Within r2SCAN meta-GGA, the thallium iron palladium sulfide Tl2FePd3S6 (P-3m1, #164) is found to have a net moment of 0.00 μB/atom.
Within DFT (PBE), the nickel hafnium telluride NiHf2Te2 (R-3m, #166) is found to have a net moment of 0.00 μB/atom.
the potassium sodium mercury chloride KNaHg2Cl6 (Pmn21, #31) was studied in r²SCAN+rVV10, where its net moment equals 0.00 μB/atom.
Within r2SCAN meta-GGA, copper iron selenide (R3m, #160) is found to have a net moment of 0.00 μB/atom.
the lanthanum chromium rhenium nitride La2CrReN6 (Fm-3m, #225) was studied in DFT (PBEsol), where its net moment equals 0.00 μB/atom.
LiCaP (P4/nmm) was studied in LAK, where its net moment equals 0.00 μB/atom.
Within r²SCAN+rVV10, BaAg2C3S2 (R-3m, #166) is found to have a net moment of 0.00 μB/atom.
the iron rhodium oxide Fe2Rh3O8 (C2/m, #12) was studied in r²SCAN+U, where its net moment equals 0.00 μB/atom.